- LiSrC3O3N3 (C2/c): DFT (r2SCAN) C46 8.3 GPa
- CrRuIr2 (Pmm2): DFT (r2SCAN) C44 148 GPa, C55 199 GPa, C66 172 GPa
- Sr2Pd4CuSi3 (P-4m2): DFT (r2SCAN) C11 148 GPa, C12 69.7 GPa, C13 92.7 GPa, C33 138 GPa, C44 41.5 GPa, C66 21.0 GPa
- LaMgNiAl (Cmc21): DFT (r2SCAN) C11 121 GPa, C12 44.9 GPa, C13 53.5 GPa, C22 106 GPa, C23 44.0 GPa, C33 100 GPa
- LaMgPd2Zn (I-4m2): DFT (r2SCAN) C11 102 GPa, C12 70.4 GPa, C13 75.6 GPa, C33 120 GPa, C44 20.6 GPa, C66 21.3 GPa
- SmPtGa (Pnma): DFT (r2SCAN) C44 52.1 GPa, C55 15.4 GPa, C66 26.6 GPa
- Fe6Ga2Al (C2/m): DFT (r2SCAN) C44 38.6 GPa, C55 83.0 GPa, C66 25.1 GPa, C15 -39.2 GPa, C25 26.8 GPa, C35 8.6 GPa
- Pr3NbO7 (Cmcm): DFT (r2SCAN) C44 66.5 GPa, C55 101 GPa, C66 72.6 GPa
- GaAlSeS (P3m1): r2SCAN+rVV10 C11 111 GPa, C12 30.0 GPa, C13 11.1 GPa, C33 30.4 GPa, C44 8.4 GPa, C14 4.9 GPa
- Ag6Mo2O7ClF3 (P3m1): DFT (r2SCAN) C11 83.5 GPa, C12 60.8 GPa, C13 61.3 GPa, C33 99.0 GPa, C44 5.4 GPa, C14 -2.5 GPa
- Sr2BiInS5 (Cmc21): r2SCAN+rVV10 C44 25.5 GPa, C55 37.4 GPa, C66 27.0 GPa
- Sc4Cu2AgGa (R-3m): DFT (r2SCAN) C11 157 GPa, C12 65.4 GPa, C13 54.1 GPa, C33 167 GPa, C44 36.5 GPa, C14 -17.0 GPa